{"compound": "gaseous FeBr(CO)4", "system": "name: bromotetracarbonyliron", "method": "binary-encounter-Bethe (BEB) theory on Hartree-Fock orbitals with an ωB97M-V threshold", "remark": "not checked against measurements", "electron collisional ionisation rate coefficient in a Maxwellian plasma with kT_e = 2 eV [m³/s]": 4.6e-16, "electron collisional ionisation rate coefficient in a Maxwellian plasma with kT_e = 3 eV [m³/s]": 3.2e-15}
{"compound": "gaseous CaBr", "system": "name: calcium monobromide", "method": "binary-encounter-Bethe (BEB) theory on G0W0 levels//ωB97X-D3(BJ)", "remark": "not checked against measurements", "electron collisional ionisation rate coefficient in a Maxwellian plasma with kT_e = 2 eV [m³/s]": 2.3e-15, "electron collisional ionisation rate coefficient in a Maxwellian plasma with kT_e = 3 eV [m³/s]": 9.6e-15, "electron collisional ionisation rate coefficient in a Maxwellian plasma with kT_e = 5 eV [m³/s]": 3.6e-14, "electron collisional ionisation rate coefficient in a Maxwellian plasma with kT_e = 10 eV [m³/s]": 1.1e-13}
{"compound": "gaseous Co(MeCp)(CO)2", "system": "name: dicarbonyl(methylcyclopentadienyl)cobalt", "method": "binary-encounter-Bethe (BEB) theory on G0W0 levels//ωB97X-D3(BJ)", "remark": "not checked against measurements", "electron collisional ionisation rate coefficient in a Maxwellian plasma with kT_e = 2 eV [m³/s]": 9e-16, "electron collisional ionisation rate coefficient in a Maxwellian plasma with kT_e = 3 eV [m³/s]": 5.5e-15, "electron collisional ionisation rate coefficient in a Maxwellian plasma with kT_e = 5 eV [m³/s]": 3.1e-14, "electron collisional ionisation rate coefficient in a Maxwellian plasma with kT_e = 10 eV [m³/s]": 1.6e-13}
{"compound": "gaseous Ge(SMe)4", "system": "name: tetrakis(methanethiolato)germane", "method": "binary-encounter-Bethe (BEB) theory on G0W0 levels//ωB97X-D3(BJ)", "remark": "not checked against measurements", "electron collisional ionisation rate coefficient in a Maxwellian plasma with kT_e = 2 eV [m³/s]": 1.4e-15, "electron collisional ionisation rate coefficient in a Maxwellian plasma with kT_e = 3 eV [m³/s]": 1e-14, "electron collisional ionisation rate coefficient in a Maxwellian plasma with kT_e = 5 eV [m³/s]": 5.7e-14, "electron collisional ionisation rate coefficient in a Maxwellian plasma with kT_e = 10 eV [m³/s]": 2.6e-13}
{"compound": "gaseous Ir(SiH3)", "system": "name: (silyl)iridium", "method": "binary-encounter-Bethe (BEB) theory on Hartree-Fock orbitals with an ωB97M-V threshold", "remark": "not checked against measurements", "electron collisional ionisation rate coefficient in a Maxwellian plasma with kT_e = 2 eV [m³/s]": 6.6e-16, "electron collisional ionisation rate coefficient in a Maxwellian plasma with kT_e = 3 eV [m³/s]": 4.4e-15, "electron collisional ionisation rate coefficient in a Maxwellian plasma with kT_e = 5 eV [m³/s]": 2.4e-14}
{"compound": "gaseous As(NMe2)3", "system": "name: tris(dimethylamino)arsine", "method": "binary-encounter-Bethe (BEB) theory on G0W0 levels//ωB97X-D3(BJ)", "remark": "not checked against measurements", "electron collisional ionisation rate coefficient in a Maxwellian plasma with kT_e = 2 eV [m³/s]": 1.2e-15, "electron collisional ionisation rate coefficient in a Maxwellian plasma with kT_e = 3 eV [m³/s]": 8e-15, "electron collisional ionisation rate coefficient in a Maxwellian plasma with kT_e = 5 eV [m³/s]": 4.5e-14, "electron collisional ionisation rate coefficient in a Maxwellian plasma with kT_e = 10 eV [m³/s]": 2.2e-13}
{"compound": "gaseous GeMe(NMe2)", "system": "name: (dimethylamido)(methyl)germanium", "method": "binary-encounter-Bethe (BEB) theory on G0W0 levels//ωB97X-D3(BJ)", "remark": "not checked against measurements", "electron collisional ionisation rate coefficient in a Maxwellian plasma with kT_e = 2 eV [m³/s]": 7.6e-16, "electron collisional ionisation rate coefficient in a Maxwellian plasma with kT_e = 3 eV [m³/s]": 4.8e-15, "electron collisional ionisation rate coefficient in a Maxwellian plasma with kT_e = 5 eV [m³/s]": 2.7e-14, "electron collisional ionisation rate coefficient in a Maxwellian plasma with kT_e = 10 eV [m³/s]": 1.2e-13}
{"compound": "gaseous W(O)H2", "system": "name: dihydridooxotungsten", "method": "binary-encounter-Bethe (BEB) theory on G0W0 levels//ωB97X-D3(BJ)", "remark": "not checked against measurements", "electron collisional ionisation rate coefficient in a Maxwellian plasma with kT_e = 2 eV [m³/s]": 2.4e-16, "electron collisional ionisation rate coefficient in a Maxwellian plasma with kT_e = 3 eV [m³/s]": 1.9e-15, "electron collisional ionisation rate coefficient in a Maxwellian plasma with kT_e = 5 eV [m³/s]": 1.2e-14, "electron collisional ionisation rate coefficient in a Maxwellian plasma with kT_e = 10 eV [m³/s]": 5.9e-14}
{"compound": "gaseous Co(EtCp)", "system": "name: (ethylcyclopentadienyl)cobalt", "method": "binary-encounter-Bethe (BEB) theory on G0W0 levels//ωB97X-D3(BJ)", "remark": "not checked against measurements", "electron collisional ionisation rate coefficient in a Maxwellian plasma with kT_e = 2 eV [m³/s]": 1.4e-15, "electron collisional ionisation rate coefficient in a Maxwellian plasma with kT_e = 3 eV [m³/s]": 7.9e-15, "electron collisional ionisation rate coefficient in a Maxwellian plasma with kT_e = 5 eV [m³/s]": 3.9e-14, "electron collisional ionisation rate coefficient in a Maxwellian plasma with kT_e = 10 eV [m³/s]": 1.7e-13}
{"compound": "gaseous V(OMe)4", "system": "name: tetramethoxovanadium", "method": "binary-encounter-Bethe (BEB) theory on G0W0 levels//ωB97X-D3(BJ)", "remark": "not checked against measurements", "electron collisional ionisation rate coefficient in a Maxwellian plasma with kT_e = 2 eV [m³/s]": 4.8e-16, "electron collisional ionisation rate coefficient in a Maxwellian plasma with kT_e = 3 eV [m³/s]": 4e-15, "electron collisional ionisation rate coefficient in a Maxwellian plasma with kT_e = 5 eV [m³/s]": 2.7e-14, "electron collisional ionisation rate coefficient in a Maxwellian plasma with kT_e = 10 eV [m³/s]": 1.5e-13}
{"compound": "gaseous SeMe(tBu)", "system": "name: (tert-butyl)(methyl)selenium", "method": "binary-encounter-Bethe (BEB) theory on G0W0 levels//ωB97X-D3(BJ)", "remark": "not checked against measurements", "electron collisional ionisation rate coefficient in a Maxwellian plasma with kT_e = 2 eV [m³/s]": 8.2e-16, "electron collisional ionisation rate coefficient in a Maxwellian plasma with kT_e = 3 eV [m³/s]": 5.4e-15, "electron collisional ionisation rate coefficient in a Maxwellian plasma with kT_e = 5 eV [m³/s]": 3.1e-14, "electron collisional ionisation rate coefficient in a Maxwellian plasma with kT_e = 10 eV [m³/s]": 1.5e-13}
{"compound": "gaseous Mn(MeCp)(CO)", "system": "name: carbonyl(methylcyclopentadienyl)manganese", "method": "binary-encounter-Bethe (BEB) theory on G0W0 levels//ωB97X-D3(BJ)", "remark": "not checked against measurements", "electron collisional ionisation rate coefficient in a Maxwellian plasma with kT_e = 2 eV [m³/s]": 1.1e-15, "electron collisional ionisation rate coefficient in a Maxwellian plasma with kT_e = 3 eV [m³/s]": 6.4e-15, "electron collisional ionisation rate coefficient in a Maxwellian plasma with kT_e = 5 eV [m³/s]": 3.3e-14, "electron collisional ionisation rate coefficient in a Maxwellian plasma with kT_e = 10 eV [m³/s]": 1.6e-13}